First-principles data

With PET-OMat-S+D3(BJ) (machine-learned potential), we obtain for C40 CrSi2 a lowest ω_opt(Γ) (< 0 if imaginary) of 214.3 cm-1.
Calculations on Cd2HgS4Zn [P3m1] with Stillinger-Weber (force field) yield a lowest ω_opt(Γ) (< 0 if imaginary) of 51.13 cm-1.
With DFT-PBEsol, we obtain for ordered CdSe0.5Te0.5 [P3m1] (ε_biax = +3% in the (0001) plane, all other strains zero) a lowest ω_opt(Γ) (< 0 if imaginary) of 33.00 cm-1.
Calculations on a 2D sheet of OPb with DFT-PBEsol yield a lowest ω_opt(Γ) (< 0 if imaginary) of 79.58 cm-1.
With PBE+D3(BJ), we obtain for P2Pd3S8 [P-3m1] (+1.5% uniaxial strain parallel to [1-100]) a lowest ω_opt(Γ) (< 0 if imaginary) of 78.69 cm-1, a mean electronic dielectric constant ε∞ of 7.185 and an orientationally averaged refractive index in the long-wavelength limit of 2.680.
Calculations on BaI3Rb [Pnma] with PET-OMAD-S+D3(BJ) (machine-learned potential) yield a lowest ω_opt(Γ) (< 0 if imaginary) of 17.73 cm-1.
With DFT-PBEsol, we obtain for AlGaNa2O4 [C2/m] a lowest ω_opt(Γ) (< 0 if imaginary) of 176.1 cm-1, a mean electronic dielectric constant ε∞ of 3.268 and an orientationally averaged refractive index in the long-wavelength limit of 1.808.
With DFT-PBEsol, we obtain for CdMgTe4Zn2 [Cm] a lowest ω_opt(Γ) (< 0 if imaginary) of 30.74 cm-1.
With DFT-PBE, we obtain for AlAs2Ga2P [P3m1] (biaxial ε∥ = +1%, (0001) plane) a lowest ω_opt(Γ) (< 0 if imaginary) of 60.42 cm-1.
Calculations on alpha-HNaO with DFT-PBE yield a lowest ω_opt(Γ) (< 0 if imaginary) of -191.3 cm-1.
Calculations on WN2 [P-6m2] (+2% uniaxial strain along [1-100], other dimensions held) with DFT-r2SCAN yield a lowest ω_opt(Γ) (< 0 if imaginary) of 547.0 cm-1, a mean electronic dielectric constant ε∞ of 13.46 and an orientationally averaged refractive index in the long-wavelength limit of 3.668.
Calculations on ordered Ge0.75Si0.25 [P3m1] with DFT-PBEsol yield a lowest ω_opt(Γ) (< 0 if imaginary) of 52.70 cm-1.
With MACE-MPA-0 (machine-learned potential), we obtain for ordered In0.5Al0.5Sb [R3m] a lowest ω_opt(Γ) (< 0 if imaginary) of 40.50 cm-1.
With GFN1-xTB (tight binding), we obtain for ordered In0.5Ga0.5P [P3m1] (biaxial ε∥ = +1.2%, (0001) plane) a lowest ω_opt(Γ) (< 0 if imaginary) of 55.67 cm-1.
Calculations on ordered TiSi0.5Ge0.5 [P2/m] (biaxial ε∥ = -1.5%, (001) plane) with PET-OMAD-S (machine-learned potential) yield a lowest ω_opt(Γ) (< 0 if imaginary) of 123.8 cm-1.
With DFT-PBEsol, we obtain for ZrSiS [P4/nmm] (-1.2% biaxial strain in the (001) plane) a lowest ω_opt(Γ) (< 0 if imaginary) of 135.6 cm-1.